Calculations on O₉Pb₃Ti₂Zr (No. 8) with r2SCAN yield a formation energy of -2.6 eV/atom.

Calculations on IrO₆ScSr₂ (No. 12) with r2SCAN yield a formation energy of -2.6 eV/atom.

With r2SCAN, we obtain for Al₂CePt₃ (No. 191) a formation energy of -1.2 eV/atom.

Calculations on Ge₂MgO₅ (No. 15) with r2SCAN yield a formation energy of -2.1 eV/atom.

Calculations on ZnAlF5·2H2O (Imma) with r2SCAN yield a formation energy of -2.3 eV/atom.

Calculations on AlF₅Zn (No. 71) with r2SCAN yield a formation energy of -3.3 eV/atom.

With r2SCAN, we obtain for delta-B₃LaO₆ a formation energy of -3.0 eV/atom.

With r2SCAN, we obtain for B₁₀CaLa₂O₁₉ (No. 5) a formation energy of -2.9 eV/atom.